DFT results

hexagonal LaPd2Zn(10-10) surface (P6_3/mmc), 3.8 Å thick layer by GGA-PBEsol => work function 3.30 eV